Computed values

1. reaction Co(CH3N(CH3)CH2CHN(CH3)CH3)Cl* → CoCl* + CH3N(CH3)CH2CHN(CH3)CH3* on Co(0001): harmonic transition-state theory on optB88-vdW//rev-vdW-DF2 (remark: the same calculation in rev-vdW-DF2 missed its lab check on barriers; an earlier saddle may be higher) log10(k$_{f}$/s⁻¹) at 200 °C 5.6, log10(k$_{f}$/s⁻¹) at 300 °C 6.9, log10(k$_{f}$/s⁻¹) at 400 °C 7.9